First-principles data

amorphous 37.8GeO2·17.6La2O3·17.6Nb2O5·27PbO was studied in r²SCAN with HSE06's shift (remark: a learned potential made the glass), where its computed E_g (Tauc) equals 4.121 eV and its refractive index at a wavelength of 633 nm equals 2.079.
Within r²SCAN with HSE06's shift, amorphous 53SiO2·47GeO2 (remark: a learned potential made the glass) is found to have a computed E_g (Tauc) of 5.744 eV and a refractive index at a wavelength of 633 nm of 1.522.
amorphous In7Ge23Se30S40 was studied in r²SCAN with HSE06's shift (remark: a learned potential made the glass; this method failed a lab check: Tauc gap, between like materials), where its computed E_g (Tauc) equals 2.048 eV.
Within r²SCAN with HSE06's shift, amorphous Si0.62Ba0.33Sr0.05O0.896N0.483 (remark: a learned potential made the glass) is found to have a computed E_g (Tauc) of 4.490 eV and a refractive index at a wavelength of 633 nm of 1.788.
amorphous Hf53Zr34Ti13 oxide was studied in r²SCAN with HSE06's shift (remark: a learned potential made the glass), where its computed E_g (Tauc) equals 4.519 eV and its refractive index at a wavelength of 633 nm equals 2.157.
Within r²SCAN with HSE06's shift, amorphous 80HfO2·20SiO2 (remark: a learned potential made the glass) is found to have a computed E_g (Tauc) of 5.737 eV and a refractive index at a wavelength of 633 nm of 1.981.
Within r²SCAN with HSE06's shift, amorphous 37.9La2O3·23.4Ga2O3·22.6WO3·16.1SiO2 (remark: a learned potential made the glass) is found to have a computed E_g (Tauc) of 4.422 eV and a refractive index at a wavelength of 633 nm of 1.968.
amorphous 64TiO2·36SiO2 was studied in r²SCAN with HSE06's shift (remark: a learned potential made the glass), where its computed E_g (Tauc) equals 4.271 eV and its refractive index at a wavelength of 633 nm equals 2.016.
amorphous 65HfO2·19SiO2·16BaO was studied in r²SCAN with HSE06's shift (remark: a learned potential made the glass), where its computed E_g (Tauc) equals 5.791 eV and its refractive index at a wavelength of 633 nm equals 1.904.
Within r²SCAN with HSE06's shift, amorphous 88.3SiO2·8.4P2O5·3.4Al2O3 (remark: a learned potential made the glass) is found to have a computed E_g (Tauc) of 7.860 eV and a refractive index at a wavelength of 633 nm of 1.462.
amorphous 25Y2O3·17.9Al2O3·32.9ZrO2·24.3HfO2 was studied in r²SCAN with HSE06's shift (remark: a learned potential made the glass), where its computed E_g (Tauc) equals 5.444 eV and its refractive index at a wavelength of 633 nm equals 1.984.
Within r²SCAN with HSE06's shift, amorphous 30.7Nb2O5·57.1TiO2·12.1La2O3 (remark: a learned potential made the glass) is found to have a computed E_g (Tauc) of 4.221 eV and a refractive index at a wavelength of 633 nm of 2.250.
amorphous Ge21As45Se34 was studied in r²SCAN with HSE06's shift (remark: a learned potential made the glass; this method failed a lab check: Tauc gap, between like materials), where its computed E_g (Tauc) equals 1.061 eV.
Within r²SCAN with HSE06's shift, amorphous Ge15Se68Te17 (remark: a learned potential made the glass; this method failed a lab check: Tauc gap, between like materials) is found to have a computed E_g (Tauc) of 1.354 eV.
Within r²SCAN with HSE06's shift, amorphous 87Y2O3·13Ta2O5 (remark: a learned potential made the glass) is found to have a computed E_g (Tauc) of 5.144 eV and a refractive index at a wavelength of 633 nm of 2.001.
amorphous 32.5Al2O3·27.8CaO·21.2GeO2·18.5SiO2 was studied in r²SCAN with HSE06's shift (remark: a learned potential made the glass), where its computed E_g (Tauc) equals 5.312 eV and its refractive index at a wavelength of 633 nm equals 1.657.